Compound & Symmetry & System & Functional & Remark & Result \\
\hline
orthorhombic Ca$_3$ZnO$_4$ & Cmmm, No. 65 & neutral Zn vacancy, 32-atom host supercell & r²SCAN & - & mean outward shift of the defect site's first shell of neighbours 0.240 Å; largest shift of a host atom 0.293 Å \\
orthorhombic SrPb$_3$Ti$_4$O$_{12}$ & Amm2, No. 38 & substitutional Al impurity at the Pb site (site 1 of 3), sublattice concentration 1/6 & r2SCAN+rVV10 & doubtful: it relaxed to a cell whose proportions differ from the given one's by over 8% & substitution energy -1.1 eV \\